## hydroxylated α-cristobalite SiO$_{2}$(101) (single silanols, 4.9 OH/nm²), band of the O-H stretch of weakly hydrogen-bonded OH bonded to Si (2 modes per cell) at the reacting site after the step O-HfCl3* + O → O-HfOCl2* + Cl (earlier: HfCl4 binds at O-H and loses Cl as HCl), 1.6 nm² cell
GGA-PBEsol results
remark: the product may have lower forms
d$_{avg}$ of the bonds involved in the stretching mode: 0.977 Å